Computed values

monoclinic Pd2GeO6 (#12), two-dimensional structure, 2-layer stack
functional: rVV10
CBM depth below vacuum: 6.74 eV

L12 Cu3Au, gold-site germanium, 1 out of 8
functional: optB86b-vdW
electronic DOS in a window of about ±0.4 eV centered on the Fermi energy: 0.297 states/eV per atom